Relaxed structures from a DFT study of Se on N's site at the threading edge (a-type) dislocation in GaN (P63mc)

They can include metastable forms and reference structures, such as a clean host or a free molecule. Learned potentials proposed many of the starting structures, and made any amorphous part.

The defect in the dipole's cell (Ga340N339Se, charge +1), relaxed in r2SCAN:
680
Lattice="27.1075 0 -0.0001 1.6682 27.6389 -0.0003 0 0 10.3674" pbc="T T T"
Ga 19.481 0.2 0.001
Ga 22.833 0.239 0
Ga 16.126 0.291 0.001
Ga 26.224 0.391 0
Ga 12.73 0.492 0.001
Ga 2.532 0.56 0
Ga 5.941 0.701 0
Ga 9.32 0.674 0
Ga 7.635 3.456 -0.001
Ga 1.446 17.222 0
Ga 13.768 17.23 0.001
Ga 4.502 17.368 0.002
Ga 10.719 17.372 0.004
Ga 23.849 19.73 -0.001
Ga 18.466 19.752 0.002
Ga 26.839 19.943 0.001
Ga 15.474 19.967 0.003
Ga 2.788 20.094 -0.001
Ga 12.428 20.112 0.001
Ga 21.13 22.33 0.042
Ga 24.702 22.534 0.003
Ga 17.583 22.569 0.004
Ga 28.083 22.734 -0.001
Ga 14.221 22.778 0
Ga 7.614 22.929 0.003
Ga 10.95 22.947 -0.001
Ga 19.442 25.139 0.006
Ga 22.841 25.115 0.006
Ga 26.263 25.29 0.002
Ga 16.024 25.352 0.003
Ga 2.549 25.484 0.001
Ga 5.939 25.605 0
Ga 9.286 25.635 0.001
Ga 12.647 25.558 0.001
Ga 7.612 17.081 0.126
Ga 21.164 19.181 0.127
Ga 5.727 20.342 0.125
Ga 9.495 20.349 0.126
N 18.025 8.427 1.946
N 21.158 8.382 1.946
N 24.296 8.431 1.945
N 14.93 8.562 1.946
N 27.402 8.572 1.943
N 3.316 8.792 1.934
N 11.914 8.772 1.938
N 6.134 9.186 1.885
N 9.094 9.166 1.889
N 19.626 11.175 1.937
N 22.693 11.173 1.937
N 16.587 11.306 1.939
N 25.738 11.304 1.937
N 1.624 11.533 1.936
N 13.598 11.527 1.939
N 4.558 11.817 1.922
N 10.668 11.805 1.925
N 7.617 11.93 1.919
N 21.158 13.918 1.925
N 18.145 14.032 1.93
N 24.176 14.021 1.928
N 15.178 14.287 1.939
N 27.146 14.281 1.936
N 3.019 14.52 1.935
N 12.202 14.519 1.937
N 6.067 14.639 1.932
N 9.162 14.638 1.933
N 19.676 16.715 1.913
N 22.643 16.698 1.91
N 16.755 17.04 1.936
N 25.564 17.021 1.933
N 1.451 17.246 1.94
N 13.764 17.257 1.942
N 4.51 17.382 1.939
N 10.713 17.387 1.941
N 21.166 19.482 1.918
N 18.425 19.78 1.931
N 23.893 19.757 1.928
N 15.435 19.98 1.942
N 26.879 19.954 1.938
N 2.861 20.093 1.942
N 12.354 20.113 1.945
N 19.482 0.174 1.968
N 22.832 0.208 1.966
N 16.128 0.261 1.968
N 26.227 0.349 1.963
N 2.533 0.519 1.964
N 12.729 0.454 1.968
N 9.319 0.645 1.971
N 5.941 0.67 1.97
N 17.841 2.921 1.962
N 21.152 2.893 1.961
N 14.502 3.035 1.964
N 24.48 2.951 1.961
N 0.747 3.083 1.961
N 11.099 3.232 1.969
N 4.167 3.269 1.967
N 7.635 3.442 1.981
N 19.528 5.627 1.956
N 22.786 5.634 1.955
N 16.266 5.698 1.958
N 26.067 5.716 1.956
N 12.964 5.846 1.963
N 2.285 5.873 1.96
N 5.702 6.145 1.972
N 9.56 6.117 1.974
N 7.613 17.386 2.008
N 5.99 20.191 2.014
N 9.234 20.199 2.015
N 21.133 22.318 2.001
N 17.573 22.543 1.969
N 24.714 22.506 1.966
N 28.105 22.703 1.958
N 4.312 22.848 1.954
N 14.2 22.752 1.961
N 7.613 22.899 1.956
N 10.907 22.88 1.956
N 19.443 25.114 1.976
N 22.841 25.089 1.975
N 16.021 25.318 1.968
N 26.269 25.252 1.965
N 2.562 25.434 1.961
N 12.636 25.517 1.965
N 5.939 25.566 1.963
N 9.285 25.6 1.965
Ga 19.491 2.025 2.592
Ga 16.152 2.111 2.593
Ga 22.824 2.056 2.592
Ga 26.192 2.188 2.593
Ga 12.767 2.3 2.595
Ga 2.491 2.361 2.594
Ga 5.926 2.533 2.598
Ga 9.338 2.509 2.598
Ga 21.157 4.734 2.591
Ga 17.881 4.763 2.591
Ga 24.443 4.79 2.59
Ga 0.658 4.919 2.59
Ga 14.582 4.876 2.591
Ga 4.053 5.108 2.595
Ga 11.208 5.074 2.596
Ga 7.645 5.309 2.634
Ga 16.432 7.536 2.593
Ga 19.577 7.465 2.592
Ga 22.741 7.472 2.591
Ga 25.896 7.552 2.591
Ga 1.897 7.694 2.592
Ga 13.335 7.672 2.594
Ga 4.908 7.904 2.591
Ga 10.321 7.882 2.593
Ga 21.159 10.212 2.591
Ga 18.07 10.26 2.592
Ga 24.252 10.263 2.591
Ga 15.024 10.401 2.591
Ga 27.305 10.408 2.59
Ga 3.189 10.627 2.587
Ga 12.036 10.612 2.589
Ga 6.111 10.97 2.587
Ga 9.115 10.955 2.588
Ga 19.624 12.994 2.588
Ga 22.693 12.992 2.587
Ga 16.593 13.137 2.589
Ga 25.73 13.132 2.587
Ga 1.599 13.373 2.586
Ga 13.621 13.37 2.587
Ga 4.568 13.621 2.593
Ga 10.656 13.612 2.594
Ga 7.614 13.722 2.592
Ga 21.156 15.719 2.581
Ga 18.131 15.849 2.583
Ga 24.188 15.835 2.582
Ga 15.196 16.13 2.588
Ga 27.127 16.121 2.586
Ga 3.007 16.343 2.59
Ga 12.212 16.344 2.592
Ga 6.038 16.444 2.613
Ga 9.187 16.443 2.614
Ga 19.713 18.521 2.568
Ga 22.606 18.499 2.566
Ga 16.863 18.884 2.59
Ga 25.452 18.861 2.587
Ga 1.351 19.078 2.592
Ga 13.861 19.092 2.595
Ga 4.429 19.197 2.61
Ga 10.793 19.204 2.611
Ga 7.613 19.263 2.565
Ga 19.224 21.496 2.578
Ga 23.057 21.461 2.577
Ga 15.818 21.786 2.583
Ga 26.477 21.754 2.58
Ga 2.689 21.92 2.588
Ga 12.521 21.944 2.589
Ga 5.973 22.049 2.609
Ga 9.255 22.057 2.61
Ga 21.138 24.186 2.591
Ga 24.596 24.337 2.589
Ga 17.685 24.378 2.59
Ga 28.01 24.533 2.589
Ga 14.286 24.589 2.591
Ga 4.273 24.687 2.592
Ga 7.617 24.749 2.591
Ga 10.946 24.722 2.594
Ga 19.46 26.977 2.592
Ga 22.828 26.951 2.592
Ga 26.226 27.092 2.592
Ga 16.061 27.164 2.593
Ga 2.526 27.271 2.593
Ga 5.929 27.417 2.592
Ga 12.66 27.366 2.594
Ga 9.293 27.454 2.593
Ga 7.608 8.444 2.715
N 21.158 4.749 4.548
N 17.883 4.777 4.549
N 24.442 4.809 4.547
N 0.653 4.941 4.549
N 16.439 7.532 4.537
N 19.579 7.466 4.539
N 22.74 7.474 4.538
N 25.889 7.551 4.535
N 1.878 7.685 4.53
N 13.352 7.661 4.533
N 4.873 7.88 4.519
N 10.354 7.857 4.523
N 7.606 8.155 4.508
N 18.064 10.249 4.532
N 21.159 10.205 4.532
N 24.257 10.253 4.531
N 15.015 10.383 4.532
N 27.314 10.392 4.53
N 3.2 10.612 4.526
N 12.025 10.594 4.529
N 6.126 10.935 4.503
N 9.099 10.918 4.506
N 19.615 12.979 4.524
N 22.7 12.978 4.523
N 16.574 13.115 4.527
N 25.75 13.113 4.525
N 13.601 13.349 4.531
N 1.619 13.354 4.528
N 4.587 13.607 4.524
N 10.636 13.597 4.526
N 7.614 13.713 4.521
N 21.155 15.695 4.509
N 18.108 15.821 4.515
N 24.21 15.808 4.512
N 15.18 16.109 4.53
N 27.142 16.101 4.528
N 3.027 16.331 4.533
N 12.193 16.33 4.535
N 6.053 16.443 4.535
N 9.172 16.442 4.536
N 22.637 18.442 4.478
N 19.679 18.463 4.481
N 25.448 18.84 4.526
N 16.866 18.861 4.53
N 1.357 19.065 4.538
N 13.854 19.076 4.54
N 4.445 19.196 4.541
N 10.777 19.201 4.542
N 7.613 19.259 4.533
N 19.491 2.046 4.556
N 16.149 2.134 4.557
N 22.827 2.079 4.554
N 26.195 2.218 4.553
N 12.762 2.329 4.56
N 2.493 2.393 4.557
N 9.334 2.53 4.568
N 5.927 2.555 4.567
N 14.586 4.894 4.551
N 4.048 5.134 4.558
N 11.21 5.098 4.56
N 7.64 5.322 4.593
N 19.217 21.519 4.566
N 23.064 21.489 4.564
N 15.817 21.793 4.555
N 26.478 21.764 4.552
N 2.697 21.926 4.55
N 12.515 21.946 4.552
N 5.978 22.042 4.55
N 9.251 22.049 4.551
N 21.137 24.196 4.573
N 17.68 24.407 4.561
N 24.599 24.369 4.559
N 14.28 24.61 4.556
N 28.015 24.559 4.553
N 4.28 24.703 4.554
N 10.94 24.734 4.556
N 7.618 24.758 4.555
N 19.458 26.997 4.563
N 22.829 26.972 4.562
N 26.231 27.124 4.556
N 16.054 27.193 4.559
N 2.532 27.302 4.555
N 5.934 27.44 4.558
N 12.653 27.389 4.56
N 9.292 27.473 4.559
Ga 7.613 17.379 5.112
Ga 5.987 20.194 5.109
Ga 9.237 20.2 5.11
Ga 19.481 0.199 5.185
Ga 22.834 0.237 5.184
Ga 16.125 0.289 5.185
Ga 26.228 0.386 5.184
Ga 12.726 0.487 5.185
Ga 2.534 0.558 5.184
Ga 5.941 0.698 5.184
Ga 9.319 0.672 5.184
Ga 17.842 2.941 5.182
Ga 21.153 2.914 5.182
Ga 24.481 2.977 5.181
Ga 0.746 3.116 5.181
Ga 14.502 3.061 5.182
Ga 4.167 3.306 5.181
Ga 11.099 3.265 5.181
Ga 7.635 3.456 5.183
Ga 19.53 5.636 5.18
Ga 22.785 5.645 5.179
Ga 16.271 5.706 5.178
Ga 26.061 5.729 5.177
Ga 2.277 5.886 5.172
Ga 12.972 5.855 5.174
Ga 9.559 6.139 5.17
Ga 5.703 6.173 5.169
Ga 18.027 8.419 5.182
Ga 21.158 8.377 5.181
Ga 24.295 8.424 5.18
Ga 14.935 8.545 5.182
Ga 27.397 8.557 5.18
Ga 11.923 8.747 5.181
Ga 3.306 8.769 5.178
Ga 6.163 9.13 5.157
Ga 9.063 9.108 5.159
Ga 19.622 11.159 5.182
Ga 22.696 11.158 5.181
Ga 16.578 11.285 5.182
Ga 25.747 11.284 5.18
Ga 1.631 11.509 5.178
Ga 13.59 11.501 5.179
Ga 4.575 11.787 5.174
Ga 10.65 11.774 5.176
Ga 7.616 11.903 5.174
Ga 21.158 13.895 5.18
Ga 18.13 14.006 5.181
Ga 24.19 13.996 5.18
Ga 15.164 14.261 5.179
Ga 27.159 14.256 5.177
Ga 3.029 14.496 5.18
Ga 12.191 14.493 5.182
Ga 6.071 14.62 5.186
Ga 9.156 14.618 5.187
Ga 19.661 16.668 5.178
Ga 22.657 16.654 5.177
Ga 16.749 17.017 5.179
Ga 25.57 17 5.178
Ga 1.452 17.225 5.182
Ga 13.763 17.233 5.184
Ga 4.503 17.366 5.198
Ga 10.719 17.37 5.199
Ga 23.855 19.729 5.183
Ga 18.46 19.752 5.185
Ga 26.857 19.943 5.183
Ga 15.456 19.967 5.185
Ga 2.848 20.092 5.189
Ga 12.367 20.109 5.191
Ga 21.129 22.33 5.226
Ga 24.706 22.533 5.187
Ga 17.579 22.568 5.188
Ga 28.095 22.728 5.182
Ga 14.209 22.771 5.183
Ga 4.306 22.871 5.187
Ga 7.614 22.927 5.196
Ga 10.913 22.898 5.188
Ga 19.44 25.138 5.19
Ga 22.842 25.114 5.189
Ga 16.021 25.349 5.186
Ga 26.267 25.287 5.186
Ga 2.56 25.469 5.184
Ga 12.637 25.543 5.184
Ga 5.94 25.599 5.184
Ga 9.286 25.628 5.185
Ga 21.164 19.182 5.309
N 22.833 0.208 7.15
N 26.228 0.349 7.146
N 2.534 0.519 7.148
N 17.841 2.921 7.146
N 21.152 2.893 7.145
N 14.502 3.035 7.147
N 24.48 2.951 7.144
N 0.748 3.083 7.145
N 19.528 5.627 7.139
N 22.786 5.633 7.139
N 16.266 5.698 7.142
N 26.067 5.716 7.14
N 12.964 5.846 7.146
N 2.285 5.874 7.144
N 18.025 8.427 7.13
N 21.158 8.382 7.13
N 24.296 8.431 7.129
N 14.93 8.562 7.129
N 27.402 8.572 7.127
N 3.316 8.792 7.118
N 11.914 8.772 7.121
N 6.134 9.187 7.069
N 9.095 9.166 7.072
N 19.626 11.175 7.121
N 22.693 11.173 7.12
N 16.586 11.306 7.123
N 25.738 11.304 7.121
N 1.624 11.534 7.12
N 13.598 11.528 7.123
N 4.559 11.819 7.104
N 10.668 11.806 7.106
N 7.617 11.93 7.102
N 21.158 13.918 7.109
N 18.145 14.032 7.114
N 24.176 14.021 7.112
N 15.177 14.287 7.122
N 27.147 14.281 7.119
N 3.018 14.523 7.119
N 12.202 14.522 7.121
N 6.069 14.644 7.121
N 9.159 14.643 7.122
N 19.676 16.715 7.097
N 22.644 16.698 7.094
N 16.754 17.04 7.12
N 25.565 17.021 7.117
N 1.454 17.244 7.123
N 13.761 17.255 7.125
N 4.515 17.387 7.141
N 7.613 17.384 7.052
N 10.707 17.393 7.142
N 21.166 19.483 7.101
N 18.424 19.78 7.114
N 23.893 19.757 7.111
N 15.433 19.98 7.124
N 26.881 19.954 7.121
N 2.866 20.093 7.132
N 12.349 20.113 7.135
N 5.986 20.192 7.055
N 9.238 20.2 7.056
N 24.714 22.506 7.15
N 28.105 22.703 7.14
N 4.314 22.844 7.143
N 14.2 22.752 7.143
N 10.904 22.875 7.145
N 26.269 25.252 7.149
N 2.563 25.433 7.144
N 12.635 25.515 7.147
N 5.941 25.565 7.147
N 9.283 25.598 7.149
N 19.482 0.174 7.151
N 16.128 0.261 7.152
N 12.729 0.453 7.151
N 9.319 0.644 7.155
N 5.941 0.67 7.154
N 11.099 3.232 7.152
N 4.167 3.269 7.151
N 7.635 3.442 7.165
N 5.703 6.146 7.155
N 9.56 6.117 7.157
N 21.133 22.318 7.184
N 17.573 22.543 7.152
N 7.613 22.891 7.156
N 19.443 25.114 7.16
N 22.841 25.089 7.159
N 16.021 25.318 7.151
Ga 7.614 19.264 7.366
Ga 22.606 18.499 7.749
Ga 19.491 2.025 7.776
Ga 16.152 2.111 7.776
Ga 22.824 2.056 7.775
Ga 26.192 2.187 7.776
Ga 12.767 2.3 7.778
Ga 2.491 2.361 7.778
Ga 5.926 2.533 7.781
Ga 9.338 2.508 7.781
Ga 21.157 4.734 7.775
Ga 17.881 4.763 7.775
Ga 24.443 4.79 7.774
Ga 0.658 4.918 7.774
Ga 14.582 4.876 7.775
Ga 4.053 5.108 7.778
Ga 11.207 5.073 7.78
Ga 7.645 5.309 7.818
Ga 16.432 7.536 7.776
Ga 19.578 7.466 7.776
Ga 22.741 7.472 7.775
Ga 25.896 7.552 7.775
Ga 1.897 7.695 7.775
Ga 13.334 7.672 7.777
Ga 4.908 7.904 7.774
Ga 10.321 7.882 7.776
Ga 21.159 10.212 7.774
Ga 18.07 10.26 7.775
Ga 24.252 10.263 7.774
Ga 15.024 10.401 7.775
Ga 27.305 10.409 7.773
Ga 3.19 10.628 7.769
Ga 12.036 10.612 7.77
Ga 6.111 10.97 7.769
Ga 9.116 10.956 7.77
Ga 19.624 12.994 7.771
Ga 22.693 12.992 7.77
Ga 16.593 13.137 7.772
Ga 25.731 13.133 7.771
Ga 1.6 13.374 7.769
Ga 13.621 13.371 7.771
Ga 4.569 13.623 7.768
Ga 10.655 13.615 7.769
Ga 7.614 13.722 7.773
Ga 21.156 15.72 7.764
Ga 18.13 15.85 7.766
Ga 24.189 15.835 7.765
Ga 15.194 16.13 7.77
Ga 27.129 16.121 7.768
Ga 3.012 16.346 7.777
Ga 12.207 16.347 7.779
Ga 6.071 16.461 7.763
Ga 9.154 16.46 7.764
Ga 19.713 18.521 7.751
Ga 16.862 18.885 7.772
Ga 25.453 18.862 7.769
Ga 1.353 19.077 7.769
Ga 13.859 19.09 7.771
Ga 4.458 19.223 7.764
Ga 10.763 19.229 7.766
Ga 19.225 21.495 7.761
Ga 23.057 21.461 7.759
Ga 15.818 21.786 7.764
Ga 26.477 21.754 7.762
Ga 2.688 21.921 7.767
Ga 12.522 21.944 7.769
Ga 5.969 22.011 7.76
Ga 9.258 22.02 7.761
Ga 21.138 24.187 7.775
Ga 24.596 24.337 7.772
Ga 17.685 24.378 7.773
Ga 28.01 24.533 7.771
Ga 14.286 24.59 7.773
Ga 4.275 24.685 7.769
Ga 7.617 24.743 7.777
Ga 10.944 24.721 7.77
Ga 19.46 26.977 7.776
Ga 22.828 26.951 7.775
Ga 26.226 27.092 7.775
Ga 16.06 27.164 7.776
Ga 2.526 27.27 7.775
Ga 5.93 27.415 7.775
Ga 12.66 27.365 7.776
Ga 9.293 27.453 7.776
Ga 7.608 8.444 7.897
N 19.491 2.046 9.74
N 16.15 2.135 9.74
N 22.826 2.08 9.738
N 26.193 2.221 9.736
N 12.764 2.332 9.743
N 2.493 2.395 9.741
N 21.158 4.75 9.732
N 17.883 4.777 9.733
N 24.441 4.81 9.731
N 0.652 4.941 9.732
N 14.588 4.894 9.735
N 4.048 5.134 9.741
N 11.21 5.098 9.744
N 16.44 7.532 9.721
N 19.58 7.467 9.722
N 22.74 7.474 9.721
N 25.889 7.551 9.719
N 1.876 7.683 9.713
N 13.354 7.658 9.716
N 4.871 7.877 9.703
N 10.355 7.854 9.706
N 7.606 8.152 9.69
N 18.065 10.248 9.716
N 21.159 10.205 9.715
N 24.257 10.253 9.715
N 15.017 10.382 9.716
N 27.312 10.391 9.713
N 3.194 10.605 9.708
N 12.031 10.587 9.711
N 6.123 10.929 9.687
N 9.102 10.912 9.689
N 19.616 12.978 9.707
N 22.7 12.977 9.707
N 16.576 13.114 9.71
N 25.747 13.112 9.708
N 13.606 13.348 9.714
N 1.614 13.354 9.712
N 4.566 13.583 9.7
N 10.657 13.572 9.702
N 7.614 13.698 9.706
N 21.155 15.694 9.692
N 18.109 15.82 9.698
N 24.209 15.807 9.696
N 15.183 16.107 9.714
N 27.139 16.099 9.711
N 3.024 16.331 9.717
N 12.195 16.33 9.719
N 6.039 16.392 9.714
N 9.186 16.39 9.715
N 22.634 18.441 9.661
N 19.681 18.462 9.664
N 25.437 18.838 9.708
N 16.877 18.86 9.712
N 1.326 19.058 9.715
N 13.886 19.069 9.717
N 4.397 19.215 9.724
N 10.825 19.22 9.726
Se 7.614 19.261 9.697
N 19.22 21.52 9.749
N 23.061 21.49 9.747
N 15.824 21.794 9.738
N 26.471 21.765 9.735
N 2.68 21.935 9.734
N 12.531 21.955 9.736
N 5.935 22.079 9.732
N 9.293 22.087 9.733
N 17.682 24.409 9.744
N 24.597 24.371 9.742
N 14.284 24.616 9.739
N 28.01 24.565 9.736
N 4.267 24.735 9.732
N 7.618 24.76 9.739
N 10.952 24.764 9.733
N 19.458 26.998 9.746
N 22.828 26.973 9.745
N 26.229 27.127 9.739
N 16.056 27.196 9.743
N 2.526 27.313 9.737
N 5.934 27.444 9.741
N 12.658 27.399 9.742
N 9.291 27.477 9.743
N 9.334 2.532 9.752
N 5.927 2.557 9.751
N 7.64 5.321 9.776
N 21.137 24.196 9.757
Ga 6.162 9.125 10.341
Ga 9.063 9.103 10.343
Ga 17.842 2.942 10.366
Ga 21.153 2.914 10.366
Ga 24.479 2.979 10.365
Ga 0.745 3.117 10.364
Ga 14.504 3.062 10.365
Ga 4.166 3.306 10.364
Ga 11.099 3.266 10.365
Ga 19.53 5.636 10.364
Ga 22.784 5.645 10.363
Ga 16.272 5.707 10.362
Ga 26.061 5.729 10.36
Ga 2.276 5.885 10.355
Ga 12.973 5.854 10.357
Ga 9.56 6.138 10.354
Ga 5.703 6.172 10.352
Ga 18.027 8.419 10.366
Ga 21.158 8.377 10.365
Ga 24.295 8.424 10.364
Ga 14.936 8.545 10.366
Ga 27.396 8.557 10.364
Ga 11.924 8.743 10.364
Ga 3.305 8.765 10.362
Ga 19.622 11.159 10.366
Ga 22.696 11.158 10.365
Ga 16.579 11.285 10.365
Ga 25.745 11.284 10.364
Ga 1.629 11.508 10.361
Ga 13.592 11.5 10.363
Ga 4.568 11.772 10.36
Ga 10.657 11.759 10.361
Ga 7.616 11.888 10.359
Ga 21.158 13.895 10.363
Ga 18.132 14.005 10.364
Ga 24.188 13.995 10.363
Ga 15.168 14.26 10.363
Ga 27.155 14.255 10.361
Ga 3.023 14.493 10.364
Ga 12.197 14.491 10.365
Ga 6.045 14.565 10.365
Ga 9.182 14.564 10.366
Ga 19.662 16.668 10.361
Ga 22.656 16.653 10.36
Ga 16.752 17.016 10.362
Ga 25.567 17 10.361
Ga 4.268 22.921 10.365
